Task: estimate the DFT (r2SCAN) result for the C–Ta complex (C_O–Ta_Zr) in m-ZrO2 (charge -1, at a 4-fold site of O, C1 symmetry, local vibrational mode: the only one, mainly a stretch of Ta-C).
Answer: share of the mode's kinetic energy (on the defect's C) 0.81

Q: What does r2SCAN-D4//ωB97X-D3(BJ) give for the gas-phase ion-pair formation e⁻ + CrOCl → CrO⁺ + Cl⁻ + e⁻ (remark: not checked against measurements)?
A: The thermochemical threshold energy at 0 K is 9.25 eV.

Task: estimate the DFT (LDA) result for tetragonal (P42/nmc) ZrO2 with Al on 6.25% of the cation sites and compensating vacancies on 1.56% of the O sites (clamped to the polar phase's (111) plane at +2% biaxial strain, in its own lowest orientation, one quasi-random Zr30Al2O63 cell) (remark: the same calculation in r2SCAN+rVV10 missed its lab check; the tetragonal cell is distorted, and is tetragonal only on average).
Answer: mean static permittivity (at fixed strain) 44.3, static permittivity normal to the film (at fixed strain, with its fourfold axis at about 55° to the film's normal) 30.5, lowest principal static permittivity (at fixed strain) 20.5, middle principal static permittivity (at fixed strain) 40.5 and highest principal static permittivity (at fixed strain) 71.9

Task: estimate the DFT (r2SCAN) result for Zn-doped GaAs (F-43m, 6.25% of Ga sites substituted, 1.4×10²¹ cm⁻³) (non-SOC calculation, ordered array of neutral impurities, host at its undoped r2SCAN lattice constants) (remark: not checked against measurements).
Answer: Fermi level below the valence band edge 0.328 eV and Fermi level below the conduction band edge 1.254 eV

Task: estimate the DFT (PBEsol) result for substitutional Mn on the Cu site at the 1/2⟨110⟩ 60° dislocation in Cu [Fm-3m, no. 225] (dislocation with b = 1/2⟨110⟩ lying along ⟨110⟩ in the (111) slip plane, defect–image distance 7.6 Å along the line).
Answer: distance from Mn to its nearest atom (in the bulk) 2.53 Å, Löwdin charge of Mn (in the bulk) 0.18 e and Hirshfeld moment of Mn (in the bulk) 3.34 μB

Q: What does r2SCAN-D4//PBE0-D3(BJ) give for the gas-phase reaction Zr(CF3)(OMe)3 → Zr(OMe)3 + CF3 (remark: not checked against measurements)?
A: The bond dissociation enthalpy at 298 K is 290.0 kJ/mol.

Q: What does rev-vdW-DF2//r2SCAN+rVV10 give for PCl3 on the hydroxylated (0001) face of alpha-phase Al2O3 bearing 15.3 bridging OH nm⁻² (coverage 0.73 per nm², reacted: split into PCl2 (on O) and HCl (with H from the surface, unbound), 1 P-Cl bond opened) (remark: not checked against measurements; other products may be lower)?
A: The reactive adsorption energy from the gas (negative if exothermic) is -0.98 eV.

Task: estimate the LAK on r2SCAN geometries result for a Zn atom (neighbours O at 1.90, 1.94, 1.95 and 2.03 Å; nearest metal Zn at 2.92 Å; 4.0 Å from the defect) at an O vacancy holding two H (charge +1; as two H on metals; the missing O was bonded to 1 In and 3 Zn; nearest metals In at 1.9 Å, Zn at 2.1 Å, Zn at 2.2 Å, Zn at 2.4 Å and In at 3.3 Å) in amorphous InZnO_x (In/Zn = 1/3) (remark: a learned potential made the glass; the structure isn't a minimum in HSE06; this form is never the stable one in HSE06).
Answer: net s spin on the atom (in its PAW sphere) -0.003 electrons, net p spin on the atom (in its PAW sphere) 0.000 electrons and net d spin on the atom (in its PAW sphere) 0.016 electrons

Q: What does hybrid DFT (HSE06) give for LuIr3B2 [P6/mmm, no. 191] (remark: not checked against measurements; the lattice has imaginary phonons at 295 K in one or more functionals)?
A: The ballistic conductance per area (across the (0001) plane) is 0.509 ×10¹⁵ S/m², the ballistic conductance per area (across the (10-10) plane) is 0.316 ×10¹⁵ S/m², the ballistic conductance per area (across the (11-20) plane) is 0.317 ×10¹⁵ S/m², the ballistic conductance per area (across the (10-11) plane) is 0.473 ×10¹⁵ S/m² and the ballistic conductance per area (mean over all planes) is 0.397 ×10¹⁵ S/m².

Q: What does PBE0-D3(BJ) give for the gas-phase reaction Ga(NMe2)2(OH) → Ga(NMe2)(OH) + NMe2 (remark: not checked against measurements)?
A: The bond dissociation enthalpy at 298 K is 285.3 kJ/mol and the reaction entropy at 298 K and 1 bar is 185 J/(mol K).

Q: What does r2SCAN + Landauer transport give for an interstitial O atom at the (210) boundary of a Σ5 [001] symmetric tilt bicrystal of CsCl-type RuAl (boundary loaded with 0.84 solute atoms per nm²) (remark: this method missed its lab check on pure metals' clean boundaries; may not be converged)?
A: The specific resistance added to the clean boundary's is -0.020 fΩ m², the specific resistance is 1.79 fΩ m², the mean electron reflection probability is 70.5 % and the Landauer conductance per area is 0.3937 ×10¹⁵ S/m².

Q: What does rev-vdW-DF2 give for Mo(PF3)2 adsorbed on Si-terminated t-MoSi2(112) (remark: this method missed its lab check)?
A: The formation energy (against Mo(s), HF(g), PH3(g) and H2(g)) is -5.40 eV.

Task: estimate the r2SCAN+rVV10 result for the reaction N(surface) + 3/2 Cl2(g) → 3 Cl(surface) + 1/2 N2(g) on chlorine-modified β-Si3N4(10-10), obtained from the clean surface by replacing 1.5 N/nm² with 3 Cl apiece (lateral cell area of 1.32 nm²) (remark: not checked against measurements; a rebuilt layer, which a real surface needn't reach).
Answer: mean reaction energy (from zero up to this coverage) -7.68 eV

Q: What does r2SCAN ΔSCF on r2SCAN+rVV10 geometries give for an O atom (in CH3O3S; bonded to S; accepting an H bond from O) of the adsorbed product of the step OH* + MeSO3H → O3SMe* + H2O on hydroxylated (0001) slab of hexagonal La2O3 (OH coverage: 10.0 nm⁻²) (at a coverage of 0.83/nm²) (remark: its lab check passed, but had no case like this; one of several forms of this termination; the surface is metastable, as it has a lower form; the product may have lower forms; a little less sure, as it converged slowly)?
A: The core-level O 1s binding energy (from the vacuum level of the adsorbate-free surface, calibrated to one measured line) is 536.11 eV.

Task: estimate the RPBE//rev-vdW-DF2 result for the reaction of adsorbed Al(C2H5)3 with adsorbed TiI4 to give adsorbed Al(C2H5)3I and adsorbed TiI3 on Al-terminated γ-TiAl(110) (remark: this method puts whole depositions too far uphill; may include the slab's own magnetism; an adsorbed state has a lower form, perhaps behind a barrier).
Answer: reaction energy (each species adsorbed separately) -1.20 eV

Task: estimate the HISS + transition-state theory with r2SCAN prefactors result for V_O defect in amorphous In-Ga-Zn oxide, In/Ga/Zn = 1/4/1 (174-atom model no. 3) (remark: a learned potential made the glass; not checked against measurements).
Answer: log10 of the defect's diffusivity in cm²/s (at 100 °C, Fermi level at the conduction band minimum, with trapping at charge 0) -33.7, log10 of the defect's diffusivity in cm²/s (at 200 °C, Fermi level at the conduction band minimum, with trapping at charge 0) -26.8, log10 of the defect's diffusivity in cm²/s (at 300 °C, Fermi level at the conduction band minimum, with trapping at charge 0) -22.2 and log10 of the defect's diffusivity in cm²/s (at 400 °C, Fermi level at the conduction band minimum, with trapping at charge 0) -19.1